Computed values

At the HSE06 ΔSCF on r2SCAN geometries level, Ca on Hf's site next to interstitial Cu in monoclinic HfO2 (P21/c) (charge -3, atom: Ca with 7 O at 2.27 to 2.38 Å and 1 Cu at 2.58 Å, part of the defect) (remark: such values missed their lab check, which had only other elements) shows a Ca 2p core-level binding energy shift relative to substitutional Ca on the Hf site in charge state -2 of -0.16 eV.